When C14 Laves phase ThMn₂ (space group P6₃/mmc, hexagonal) is calculated with DFT (r2SCAN), the mean Bader basin volume (Th) is 25.5 Å³ and the mean Bader basin volume (Mn) is 17.9 Å³.
When La₆AgAu intermetallic (space group I4/mmm, tetragonal) is calculated with DFT (r2SCAN), the electrons per atom (filled shells, La 5d) is 2.3, the band centre from the Fermi level (filled shells, La 5d) is -1.08 eV, the electrons per atom (filled shells, La 4f) is 0.1, the band centre from the Fermi level (filled shells, La 4f) is -0.89 eV, the electrons per atom (filled shells, Ag 4d) is 9.7 and the band centre from the Fermi level (filled shells, Ag 4d) is -5.10 eV.
When Cs2Tb2HfTe6 (space group C2/m) is calculated with r2SCAN+rVV10 (remark: 4f levels left out), the calculated least direct gap is 1.64 eV, the calculated band gap with spin-orbit coupling is 0.79 eV and the calculated least direct gap with spin-orbit coupling is 1.28 eV.
When Sc2NiPt (space group P4/mmm) is calculated with DFT (r2SCAN), the width of hyperbolic range is 0.00 eV and the mean interband ε2 from 800 to 2500 nm is 13.